crystal	space group	system	theory	isomer shift against InSb (Sb) [mm/s]	quadrupole coupling (Sb) [mm/s]	field gradient Vzz (Sb) [×10²¹ V/m²]	field gradient's asymmetry (Sb)
SrYSb	I4/mmm, tetragonal	121Sb Mössbauer spectrum	r2SCAN+rVV10	1.70	0.46	-1.06	0.00
Sr$_{2}$InSbSe$_{5}$	Cmc2$_{1}$, orthorhombic	121Sb Mössbauer spectrum	r2SCAN+rVV10	-7.50	4.99	-11.4	0.02
CaPtSbO$_{6}$	P-31c, trigonal	121Sb Mössbauer spectrum	r²SCAN	6.80	-3.26	7.42	0.00
Hf3Zr3AlSb2	P-62m	121Sb Mössbauer spectrum	r²SCAN	2.36	-0.81	1.85	0.00
Ag$_{6}$SbBr$_{12}$	R-3, rhombohedral	121Sb Mössbauer spectrum	r2SCAN+rVV10	-7.23	-0.65	1.49	0.00
CaVSbO$_{6}$	P-31c, trigonal	121Sb Mössbauer spectrum	r²SCAN	7.89	-1.17	2.66	0.00
Pd8Cu2Sb	C2/m	121Sb Mössbauer spectrum	r²SCAN	1.84	2.85	-6.50	0.79
Sc2CrSbO8	Cmmm	121Sb Mössbauer spectrum	r²SCAN	7.94	-4.61	10.5	0.57